r2SCAN+D4 predicts that HfAs2Se2 in R-3m has a density of 6.48 g/cm³, an energy above competing phases of 10 meV/atom and a states at Fermi level of 0.15 per eV per atom.